First-principles data

At the r2SCAN level, tetragonal SrRh₄As₃ (P4/mmm, #123) shows a density of states at the Fermi level of 0.36 per eV per atom.
At the r2SCAN level, monoclinic Ca₂FeSn₂ (C2/m, #12) shows a density of states at the Fermi level of 0.23 per eV per atom.
At the r2SCAN level, orthorhombic Fe₃Pd₃Pt₂ (Pmmm, #47) shows a density of states at the Fermi level of 0.53 per eV per atom.
According to r2SCAN+rVV10, monoclinic Y₂In₃SnTe₆ (C2/m, #12) has a density of states at the Fermi level of 0.30 per eV per atom.
At the r2SCAN+rVV10 level, InSnSe2 (I4mm) shows a density of states at the Fermi level of 0.29 per eV per atom.
At the r2SCAN level, rhombohedral Sc₄MgCuGa₂ (R3̄m, #166) shows a density of states at the Fermi level of 0.68 per eV per atom.
At the r2SCAN level, Y5Rh4Pt (P4/mmm) shows a density of states at the Fermi level of 0.48 per eV per atom.
At the r2SCAN level, Ca2NiRh3Si4 (P-4m2) shows a density of states at the Fermi level of 0.59 per eV per atom.
According to r2SCAN, cubic HfTaW₄ (F4̄3m, #216) has a density of states at the Fermi level of 0.41 per eV per atom.
According to r2SCAN, orthorhombic Ba₂Pd₅Au₅ (Pmmm, #47) has a density of states at the Fermi level of 0.23 per eV per atom.
At the r2SCAN+rVV10 level, CsSe2 (C2/c) shows a density of states at the Fermi level of 0.057 per eV per atom.
At the r2SCAN level, rhombohedral Sc₄NiRh₂Pt (R3̄m, #166) shows a density of states at the Fermi level of 0.47 per eV per atom.